Task: estimate the r2SCAN result for Cu4HoIn in F-43m.
Answer: Ho 5d orbital occupancy per atom 2.4, band center ε_5d − E_F of occupied Ho states -3.13 eV, Cu 3d orbital occupancy per atom 9.7, band center ε_3d − E_F of occupied Cu states -3.22 eV, In 5s orbital occupancy per atom 1.2 and band center ε_5s − E_F of occupied In states -6.33 eV

Task: estimate the r²SCAN+rVV10 shifted to the HSE06 gap result for Sr2PbUS6 in R3.
Answer: refractive index extrapolated to infinite wavelength 2.64, electronic part of the relative permittivity (ε_el) 6.97, n(589 nm) 3.30, optical birefringence (λ → ∞) 0.001, Δn at 589 nm 0.007 and direct optical absorption onset E_onset at 1 μm⁻¹ 1.99 eV

Task: estimate the r2SCAN result for AgC2O6Pb in C2/c.
Answer: m_e* along b 0.75 m_e and m_e* (2° from [100]) 7.6 m_e

Q: What does r2SCAN give for Mg4Rh5Sc in P4/mmm?
A: The average Bader volume per Sc atom is 9.7 Å3, the average Bader volume per Mg atom is 5.2 Å3 and the average Bader volume per Rh atom is 24.1 Å3.